Simulation summary

Sr8Ir4CoPd3 (space group R3m); PBEsol; density of electronic states g(E) within roughly 0.4 eV on either side of the Fermi level: 0.757 states/eV per atom; electron spin polarization in an energy window around EF: -18.91 %; largest local magnetic moment (spin contribution): 1.469 μB
UCuBi2 (space group P4/nmm); PBEsol+SOC (remark: not the ground state); density of electronic states g(E) within roughly 0.2 eV on either side of the Fermi level: 1.534 states/eV per atom; largest local magnetic moment (spin contribution): 1.855 μB; largest absolute orbital contribution to an atom's magnetic moment: 3.041 μB
HfCu4Zn (space group F-43m); r2SCAN; formation energy per atom: -0.2 eV per atom
Hf3TiC2S2 (space group P3m1); PBEsol; V/N: 14 A^3/atom
La4BiTe3 (space group Cmmm); HSE06; V/N: 34 A^3/atom
UFe2Si2 (space group I4/mmm), +2.25% biaxial strain in the (001) plane, other dimensions held; PBEsol; lowest Γ-point phonon frequency excluding acoustic modes (imaginary reported as negative): 90.86 1/cm
V2Bi5O12 (space group C2/m), FM ordering; HLE17; largest local magnetic moment (spin contribution): 0.676 μB
Cd4SnSe5 (space group I4/mmm), uniaxially strained by -0.75% along [110]; r2SCAN; theoretical energy band gap: 0.0 eV
In4SnTe4 (space group Pa-3); r²SCAN+D3(BJ)-ATM; V/N: 34 A^3/atom
BeHg3S4 (space group P-43m); GLLB-SC; electron effective mass m*: 0.13 m_e
Ba3NiO4 (space group R-3c), +2% uniaxial strain along [0001], other dimensions held; r2SCAN; largest local magnetic moment (spin contribution): 1.374 μB; strain energy Es: 1.870 meV atom⁻¹; longitudinal stress in uniaxial tension (+) or compression (−): 1.918 GPa
CeRuBiO (space group P4/nmm); r2SCAN (remark: doubtful: the cell isn't fully relaxed); V/N: 20 A^3/atom
Sc2Hf2CoIrCu2 (space group P-4m2), (100) in-plane biaxial strain of +4.5%; PBEsol; V/N: 17 A^3/atom
SrGaBi2 (space group P4/mmm); LDA; formation energy per atom: -0.5 eV per atom
Pb3Cd2Te5 (space group R-3m); HSE06; V/N: 32 A^3/atom
TaNb2MoCo8 (space group P3m1), at 5 GPa; PBEsol (remark: doubtful); magnetic moment per atom: 0.1 Bohr magnetons per atom